Calculations on NbMoAl6 (P4/mmm) with DFT-r2SCAN yield a density of electronic states g(E) within roughly 0.2 eV on either side of the Fermi level of 0.417 states/eV per atom, a shear modulus (VRH average) of 96.61 GPa, an E_VRH of 236.7 GPa, a C11 of 225.3 GPa, a C12 of 138.3 GPa and a C13 of 68.98 GPa.
Calculations on LaNiO2 (P4/mmm) (+2.4% uniaxial strain along [001]) with DFT-HSE06 yield a density of electronic states g(E) within roughly 0.2 eV on either side of the Fermi level of 0.069 states/eV per atom, a spin polarisation in the vicinity of the Fermi level of 71.83 %, a maximum site-projected spin moment of 1.020 Bohr magnetons, a total energy per atom referenced to zero strain of 5.641 meV atom⁻¹ and a uniaxial stress (+ tensile, − compressive) of 5.550 GPa.
Calculations on LaB6 (Pm-3m) with WC yield a density of electronic states g(E) within roughly 0.2 eV on either side of the Fermi level of 0.134 states/eV per atom.
Calculations on Bi2Te3-type In2Te3 (+4.5% shear strain between [1-100] and [11-20]) with r2SCAN+D3(BJ) yield a density of electronic states g(E) within roughly 0.2 eV on either side of the Fermi level of 0.241 states/eV per atom, a total energy per atom referenced to zero strain of 4.696 meV atom⁻¹ and a stress in shear of 1.090 GPa.
Calculations on ordered Ta0.8Nb0.2Mo (P4/mmm) with SCAN yield a density of electronic states g(E) within roughly 0.2 eV on either side of the Fermi level of 0.623 states/eV per atom.
With HISS, we obtain for Hf2Ti2Cu3 (P3m1) a density of electronic states g(E) within roughly 0.2 eV on either side of the Fermi level of 0.899 states/eV per atom.
With SOGGA, we obtain for SrCd5Bi4 (P-3m1) a density of electronic states g(E) within roughly 0.2 eV on either side of the Fermi level of 0.274 states/eV per atom.
With BEEF-vdW, we obtain for Zr3O (P6322) (+3% biaxial strain in the (11-20) plane) a density of electronic states g(E) within roughly 0.2 eV on either side of the Fermi level of 0.750 states/eV per atom, a total energy per atom referenced to zero strain of 17.27 meV atom⁻¹ and an avg. in-plane stress (+ = tension) of 4.706 GPa.
Calculations on SrNiPdSi (P-6m2) with DFT-PBEsol yield a density of electronic states g(E) within roughly 0.2 eV on either side of the Fermi level of 0.551 states/eV per atom and a relative total energy (R3m phase taken as zero) of -1.25 meV atom⁻¹.
Calculations on RuCuCo (P3m1) with DFT-r2SCAN yield a density of electronic states g(E) within roughly 0.2 eV on either side of the Fermi level of 0.774 states/eV per atom, a spin polarisation in the vicinity of the Fermi level of -26.11 % and a maximum site-projected spin moment of 1.986 Bohr magnetons.
Calculations on LaPt4CuGa2 (C2/m) (+0.75% biaxial strain in the (001) plane) with BLYP yield a density of electronic states g(E) within roughly 0.2 eV on either side of the Fermi level of 0.416 states/eV per atom.
With r2SCAN+rVV10, we obtain for Ag7Au (C2/m) (on the lattice of Ag7Cu) a density of electronic states g(E) within roughly 0.2 eV on either side of the Fermi level of 0.225 states/eV per atom.
With WC, we obtain for Pd4Ag2ZnHg (P4/mmm) a density of electronic states g(E) within roughly 0.2 eV on either side of the Fermi level of 0.257 states/eV per atom.
With DFT (LDA), we obtain for AlAsS2 (P2/c) (at 6 GPa) a density of electronic states g(E) within roughly 0.2 eV on either side of the Fermi level of 0.155 states/eV per atom.
With DFT-r2SCAN, we obtain for Ca2In (Cmc21) (remark: doubtful) a density of electronic states g(E) within roughly 0.2 eV on either side of the Fermi level of 0.418 states/eV per atom.
Calculations on LiAl2B6 (P6/mmm) with DFT-HSE06 yield a density of electronic states g(E) within roughly 0.2 eV on either side of the Fermi level of 0.124 states/eV per atom.
Calculations on In2ZnN (Cmcm) (+3% uniaxial strain along [100]) with DFT (LDA) yield a density of electronic states g(E) within roughly 0.2 eV on either side of the Fermi level of 0.233 states/eV per atom.
With r2SCAN+D4, we obtain for HgI (F-43m) (at 0.5 GPa) a density of electronic states g(E) within roughly 0.2 eV on either side of the Fermi level of 0.800 states/eV per atom, a mean carrier speed at the Fermi energy of 3.689 10⁵ m/s and a H − H(I4/mmm) of 427.7 meV atom⁻¹.
With DFT-PBEsol, we obtain for ordered TaGa0.75Al0.25 (Pmm2) (+1% uniaxial strain along [001]) a density of electronic states g(E) within roughly 0.2 eV on either side of the Fermi level of 0.240 states/eV per atom, a total energy per atom referenced to zero strain of 1.131 meV atom⁻¹ and a uniaxial stress (+ tensile, − compressive) of 2.167 GPa.
With DFT-HSE06, we obtain for Ti6CuGa2 (P-62m) a density of electronic states g(E) within roughly 0.2 eV on either side of the Fermi level of 0.676 states/eV per atom.
With DFT-PBEsol, we obtain for ThBi (R-3m) (-2% uniaxial strain along [0001]) a density of electronic states g(E) within roughly 0.2 eV on either side of the Fermi level of 1.162 states/eV per atom, a mean carrier speed at the Fermi energy of 4.971 10⁵ m/s and a uniaxial stress (+ tensile, − compressive) of -1.306 GPa.
Calculations on Ti3Nb3Ir2 (Pmm2) with DFT (LDA) yield a density of electronic states g(E) within roughly 0.2 eV on either side of the Fermi level of 0.857 states/eV per atom.
With PBEsol+SOC, we obtain for CoCu3Al (I4mm) a density of electronic states g(E) within roughly 0.2 eV on either side of the Fermi level of 0.762 states/eV per atom, a maximum site-projected spin moment of 1.266 Bohr magnetons and a magnitude of the largest atomic orbital magnetic moment of 0.098 Bohr magnetons.
Calculations on Ta4InGa (C2/m) (-1% biaxial strain in the (001) plane) with DFT-PBEsol yield a density of electronic states g(E) within roughly 0.2 eV on either side of the Fermi level of 0.810 states/eV per atom, a total energy per atom referenced to zero strain of 2.673 meV atom⁻¹ and an avg. in-plane stress (+ = tension) of -2.320 GPa.
Calculations on Pd7Cu (Fm-3m) with WC yield a density of electronic states g(E) within roughly 0.2 eV on either side of the Fermi level of 1.624 states/eV per atom.
With DFT (LDA), we obtain for Mg3Y3CuSi2 (P-62m) a density of electronic states g(E) within roughly 0.2 eV on either side of the Fermi level of 0.295 states/eV per atom.
Calculations on NbAuAl (P63/mmc) with AM05 yield a density of electronic states g(E) within roughly 0.2 eV on either side of the Fermi level of 0.675 states/eV per atom.
With BEEF-vdW, we obtain for CdSc2Zr (P4/mmm) a density of electronic states g(E) within roughly 0.2 eV on either side of the Fermi level of 1.108 states/eV per atom and a mean carrier speed at the Fermi energy of 2.293 10⁵ m/s.
With DFT-HSE06, we obtain for ZrCu2Ga (P63/mmc) a density of electronic states g(E) within roughly 0.2 eV on either side of the Fermi level of 0.297 states/eV per atom.
With DFT-PBEsol, we obtain for Ru5Mo3 (P4/mmm) (remark: doubtful) a density of electronic states g(E) within roughly 0.2 eV on either side of the Fermi level of 1.123 states/eV per atom.
With LAK, we obtain for HfTiGe (P4/nmm) (on the lattice of HfTiSi) a density of electronic states g(E) within roughly 0.2 eV on either side of the Fermi level of 0.733 states/eV per atom.
Calculations on Zr2Au4Zn3 (C2/m) with DFT-HSE06 yield a density of electronic states g(E) within roughly 0.2 eV on either side of the Fermi level of 0.346 states/eV per atom.